DFT results

ωB97M-V/SMD//B3LYP-D4 run on the aqueous oxidation of the Si-H bond of SiH2(GeH3)-H (a cluster model of SiGe) by H2O2 with HF, 3 further explicit waters, etchant at 1 mol/L, its parts already together, multistep oxidation (remark: this method missed its lab check) finished: electronic energy of the reactant complex relative to the isolated reactants = -16.8 kJ/mol, ΔE_el(separated reactants → TS1, Si–O formation + 4 H transfers) = 69.3 kJ/mol, adduct-intermediate electronic energy measured from the reactants at infinite separation = 65.6 kJ/mol, TS2 electronic energy relative to separated reactants (H-O forms, Si-H breaks, O-O breaks) = 97.7 kJ/mol, electronic energy ΔE of the product complex referenced to the free reactants = -448.0 kJ/mol
ωB97M-V/SMD//B3LYP-D4 run on the aqueous cleavage of the Zr-O bond of Zr(OH)3-OZr(OH)3 (a cluster model of ZrO2) by OH⁻, 2 further explicit waters, etchant at 1 mol/L, hydrolysis (remark: this method missed its lab check; includes the metal's uptake of water; the metal may hold too few waters; forms with a further bridge, which can be much lower, were left out) finished: electronic energy of the reactant complex relative to the isolated reactants = -174.0 kJ/mol, transition-state electronic energy for Zr–O bond cleavage relative to separated reactants = -133.0 kJ/mol, electronic energy ΔE of the product complex referenced to the free reactants = -132.0 kJ/mol
ωB97M-V/SMD//B3LYP-D4 run on Si-O hydrolysis step in acidic wet etching of SiO2 (modeled by the SiF3-OSi(OH)3 cluster) with aqueous H3O⁺, 2 further explicit waters, etchant at 1 mol/L, associative path (remark: this method missed its lab check; probably too high, as the hydronium must stay beside the bond) finished: electronic energy of the reactant complex relative to the isolated reactants = -33.7 kJ/mol, electronic energy of the first transition state (Si-O bond formation) relative to the separated reactants = -25.2 kJ/mol, first-intermediate (adduct) electronic energy relative to the free reactants = -29.2 kJ/mol, E_elec of the Si–O bond-forming transition state TS2 relative to the sum of the isolated reactant energies = -5.1 kJ/mol, ΔE_elec of INT2 (adduct) vs. separated reactants = -20.6 kJ/mol, electronic energy ΔE of the third TS (transfer of H) measured from the isolated reactants = -11.7 kJ/mol
ωB97M-V/SMD//B3LYP-D4 run on aqueous oxidation of the Si-Sb bond of SiF3-SbH2 (a cluster model of antimony-doped silicon) by H2O2, 3 further explicit waters, etchant at 1 mol/L, multistep oxidation (remark: this method missed its lab check) finished: electronic energy of the reactant complex relative to the isolated reactants = -22.3 kJ/mol, E_el(TS1) − E_el(separated reactants) for Si–O bond formation with H transfer = -14.4 kJ/mol, adduct-intermediate electronic energy measured from the reactants at infinite separation = -21.8 kJ/mol, TS2 electronic energy relative to the reactant asymptote, concerted Sb-O formation, Si-Sb and O-O cleavage with H transfer = 7.1 kJ/mol, electronic energy ΔE of the product complex referenced to the free reactants = -482.8 kJ/mol
ωB97M-V/SMD//B3LYP-D4 run on aqueous cleavage of the Si-C bond of Si(OH)F2-CH2SiH3 (a cluster model of SiC or SiCO) by OH⁻ with N(CH3)4⁺, 3 further explicit waters, etchant at 1 mol/L, its parts already together, associative path (remark: this method missed its lab check) finished: electronic energy of the reactant complex relative to the isolated reactants = -104.5 kJ/mol, ΔE_el(separated reactants → TS1, Si–O formation + 2 H transfers) = -40.8 kJ/mol, adduct-intermediate electronic energy measured from the reactants at infinite separation = -118.9 kJ/mol, relative electronic energy of transition state 2 (Si-C scission and H transfer, separated reactants as zero) = 21.7 kJ/mol, electronic energy ΔE of the product complex referenced to the free reactants = -207.1 kJ/mol
ωB97M-V/SMD//B3LYP-D4 run on aqueous-phase oxidation of the Ge-Ge bond of Ge(OH)3-GeH3 (Ge cluster model) by H2O2 + F⁻, 3 further explicit waters, etchant at 1 mol/L, its parts already together, multistep oxidation (remark: this method missed its lab check) finished: electronic energy of the reactant complex relative to the isolated reactants = -57.0 kJ/mol, E_el(TS1) − E_el(separated reactants) for Ge–O bond formation with H transfer = -5.1 kJ/mol, adduct-intermediate electronic energy measured from the reactants at infinite separation = -7.8 kJ/mol, electronic energy ΔE of the product complex referenced to the free reactants = -423.3 kJ/mol
ωB97M-V/SMD//B3LYP-D4 run on aqueous cleavage of the Si-O bond of Si(OH)3-OCH3 (a cluster model of deposited SiO2) by H3PO4, 3 further explicit waters, etchant at 1 mol/L, associative path (remark: this method missed its lab check) finished: electronic energy of the reactant complex relative to the isolated reactants = -57.0 kJ/mol, electronic energy of the first transition state (Si-O bond formation) relative to the separated reactants = -18.5 kJ/mol, first-intermediate (adduct) electronic energy relative to the free reactants = -19.0 kJ/mol, ΔE(TS2, H transfer) relative to separated reactants = -1.8 kJ/mol, ΔE_elec of INT2 (adduct) vs. separated reactants = -31.6 kJ/mol, ΔE_el of the Si–O bond-breaking transition state TS3 vs. separated reactants = -27.0 kJ/mol